Simulation summary

| Crystal | Symmetry | Case | Method | Lattice strain perpendicular to the (0001) planes [%] |
|---|---|---|---|---|
| Fe6SnAs | P-6m2 | -3% biaxial strain in the (0001) plane | GGA-PBE | 2.286 |